Au1 Ba3 N1 (space group P2₁/m, No. 11); r²SCAN+rVV10; electric field gradient (EFG) V_zz at gold nuclei: -19.7 ×10²¹ V/m²; Au-site field-gradient asymmetry parameter: 0.08; Au quadrupolar coupling magnitude: 261 MHz; highest nuclear quadrupole resonance frequency of gold: 130 MHz; N-site field-gradient asymmetry parameter: 0.10
Au6 Hf1 Y2 (space group C2/m, No. 12); r2SCAN meta-GGA; electric field gradient (EFG) V_zz at hafnium nuclei: -1.21 ×10²¹ V/m²; Hf-site field-gradient asymmetry parameter: 0.96; Hf quadrupolar coupling magnitude: 98.7 MHz; highest nuclear quadrupole resonance frequency of hafnium: 19.0 MHz
Ga1 Hf1 Ir1 Rh1 (space group I4̄m2, No. 119); r2SCAN meta-GGA; electric field gradient (EFG) V_zz at iridium nuclei: 9.85 ×10²¹ V/m²; Ir-site field-gradient asymmetry parameter: 0.00; Ir quadrupolar coupling magnitude: 194 MHz; highest nuclear quadrupole resonance frequency of iridium: 97.1 MHz
La8CoIrPt2 (space group P2/m); r2SCAN meta-GGA; electric field gradient (EFG) V_zz at iridium nuclei: 25.1 ×10²¹ V/m²; Ir-site field-gradient asymmetry parameter: 0.58
Pt2 Ta1 Ti1 (space group Cmmm, No. 65); r2SCAN meta-GGA; electric field gradient (EFG) V_zz at platinum nuclei: -14.8 ×10²¹ V/m²; Pt-site field-gradient asymmetry parameter: 0.07
Au1 Br1 O1 Rb4 (space group I4mm, No. 107); r²SCAN+rVV10; electric field gradient (EFG) V_zz at gold nuclei: -1.04 ×10²¹ V/m²; Au-site field-gradient asymmetry parameter: 0.00; Au quadrupolar coupling magnitude: 13.7 MHz; highest nuclear quadrupole resonance frequency of gold: 6.87 MHz
Y3Mg3Ir2Pt (space group P-62m); r2SCAN meta-GGA; electric field gradient (EFG) V_zz at iridium nuclei: 16.1 ×10²¹ V/m²; Ir-site field-gradient asymmetry parameter: 0.00; Ir quadrupolar coupling magnitude: 317 MHz; highest nuclear quadrupole resonance frequency of iridium: 158 MHz; electric field gradient (EFG) V_zz at platinum nuclei: 6.87 ×10²¹ V/m²; Pt-site field-gradient asymmetry parameter: 0.00
Au2 Rb2 S1 Se1 (space group Amm2, No. 38); r²SCAN+rVV10; electric field gradient (EFG) V_zz at gold nuclei: -51.8 ×10²¹ V/m²; Au-site field-gradient asymmetry parameter: 0.09; Au quadrupolar coupling magnitude: 685 MHz; highest nuclear quadrupole resonance frequency of gold: 343 MHz
MgIr2Ge (space group Cmcm); r2SCAN meta-GGA; electric field gradient (EFG) V_zz at iridium nuclei: -4.64 ×10²¹ V/m²; Ir-site field-gradient asymmetry parameter: 0.58
Au1 In3 Pt2 Y3 (space group P6̄2m, No. 189); r2SCAN meta-GGA; electric field gradient (EFG) V_zz at platinum nuclei: 42.8 ×10²¹ V/m²; Pt-site field-gradient asymmetry parameter: 0.00; electric field gradient (EFG) V_zz at gold nuclei: 15.2 ×10²¹ V/m²; Au-site field-gradient asymmetry parameter: 0.00
Au4 Ba1 Zn2 (space group I4/mmm, No. 139); r2SCAN meta-GGA; electric field gradient (EFG) V_zz at gold nuclei: 15.6 ×10²¹ V/m²; Au-site field-gradient asymmetry parameter: 0.43
Al3 Pt1 Zr2 (space group R3̄m, No. 166); r2SCAN meta-GGA; electric field gradient (EFG) V_zz at platinum nuclei: 13.7 ×10²¹ V/m²; Pt-site field-gradient asymmetry parameter: 0.00
Au1 Cu4 Y5 (space group P4/mmm, No. 123); r2SCAN meta-GGA; electric field gradient (EFG) V_zz at gold nuclei: -7.76 ×10²¹ V/m²; Au-site field-gradient asymmetry parameter: 0.00; Au quadrupolar coupling magnitude: 103 MHz; highest nuclear quadrupole resonance frequency of gold: 51.3 MHz
Au1 Ba2 P3 (space group P2₁/c, No. 14); r²SCAN+rVV10; electric field gradient (EFG) V_zz at gold nuclei: 41.9 ×10²¹ V/m²; Au-site field-gradient asymmetry parameter: 0.30; Au quadrupolar coupling magnitude: 554 MHz; highest nuclear quadrupole resonance frequency of gold: 281 MHz
ordered AuIn₀.₅Al₀.₅ (space group R3̄m, No. 166); r2SCAN meta-GGA; electric field gradient (EFG) V_zz at gold nuclei: -15.8 ×10²¹ V/m²; Au-site field-gradient asymmetry parameter: 0.00; Au quadrupolar coupling magnitude: 209 MHz; highest nuclear quadrupole resonance frequency of gold: 105 MHz
Np2AuSb4 (space group P-4m2); r²SCAN+rVV10; electric field gradient (EFG) V_zz at gold nuclei: -0.37 ×10²¹ V/m²; Au-site field-gradient asymmetry parameter: 0.00; Au quadrupolar coupling magnitude: 4.95 MHz; highest nuclear quadrupole resonance frequency of gold: 2.47 MHz
LaPt2Sn (space group P63/mmc); r2SCAN meta-GGA; electric field gradient (EFG) V_zz at platinum nuclei: 9.69 ×10²¹ V/m²; Pt-site field-gradient asymmetry parameter: 0.00
Al1 Pa1 Pt2 (space group P6₃/mmc, No. 194); r2SCAN meta-GGA; electric field gradient (EFG) V_zz at platinum nuclei: 5.14 ×10²¹ V/m²; Pt-site field-gradient asymmetry parameter: 0.00
Y2PtAl (space group P21/m); r2SCAN meta-GGA; electric field gradient (EFG) V_zz at platinum nuclei: 32.1 ×10²¹ V/m²; Pt-site field-gradient asymmetry parameter: 0.34
Fe3Pt2 (space group Fdd2); r2SCAN meta-GGA; electric field gradient (EFG) V_zz at platinum nuclei: -6.94 ×10²¹ V/m²; Pt-site field-gradient asymmetry parameter: 0.39
Au3 Fr1 S2 (space group P3̄m1, No. 164); r²SCAN+rVV10; electric field gradient (EFG) V_zz at gold nuclei: -48.5 ×10²¹ V/m²; Au-site field-gradient asymmetry parameter: 0.14; Au quadrupolar coupling magnitude: 642 MHz; highest nuclear quadrupole resonance frequency of gold: 322 MHz
Fe1 Mn2 Pt1 (space group I4̄m2, No. 119); r2SCAN meta-GGA; electric field gradient (EFG) V_zz at platinum nuclei: -19.0 ×10²¹ V/m²; Pt-site field-gradient asymmetry parameter: 0.00
Fe1 Pt1 Zr4 (space group P4/mcc, No. 124); r2SCAN meta-GGA; electric field gradient (EFG) V_zz at platinum nuclei: -17.7 ×10²¹ V/m²; Pt-site field-gradient asymmetry parameter: 0.00
Ga6 Ir1 Sr2 (space group P3̄m1, No. 164); r2SCAN meta-GGA; electric field gradient (EFG) V_zz at iridium nuclei: -7.64 ×10²¹ V/m²; Ir-site field-gradient asymmetry parameter: 0.00